First-principles data

β-Si3N4(0001) substrate with reactive-site densities of 6.0 NH2/nm² and 6.0 NH/nm², reaction N-ZrCl3* + NH3 + NH3 → N-ZrCl2(NH2)* + NH3·HCl (co-reactant's ligand exchange; following N-H* + ZrCl4 → N-ZrCl3* + HCl; the grafted Zr is bonded to one N and three NH2 of the surface), 1.50 nm² cell by HSE06-D3(BJ)//r2SCAN+rVV10 (remark: not checked against measurements) → co-adsorption energy of both molecules before reaction, negative if bound -0.93 eV, reaction energy ΔE, separated reactants → adsorbed products (before desorption) -0.38 eV